DFT results

Q: What does r2SCAN+rVV10 give for a gain peak (mostly the Si-H stretch of SiH bonded to Ge) in the infrared difference spectrum (after less before, reacting groups only, field normal to the surface, 20 cm-1 line width) of the step SiH3* → SiH* + H2(g) (at two bonded surface atoms (Ge-SiH3 and Ge-H)) on Si(110) with adsorbed H covering the rest of the surface (computational cell 1.3 nm² in area) (remark: the product may have lower forms)?
A: The harmonic wavenumber is 2020 cm-1.

Q: What does HSE06 at r2SCAN's lattice give for a H_i center in alpha-quartz SiO2 (charge -1, C1 symmetry, local vibrational mode: the 2nd highest of 3, a bend or wag of H across its bond to Si) (remark: may lie within the host's longitudinal optical band)?
A: The harmonic wavenumber is 1287 cm-1.